Crystal; Symmetry; Method; Cutoff MFP giving half of the total lattice thermal conductivity at 300 K by the BTE with the r2SCAN meta-GGA [nm]; Proportion of heat-carrying phonon scattering due to four-phonon interactions in an r2SCAN BTE calculation at 300 K [%]
MgSn2O3; Cmcm; r2SCAN+rVV10; 34.5; 6.4
BaSrCoN2; C2/m; r²SCAN; 10.4; 7.6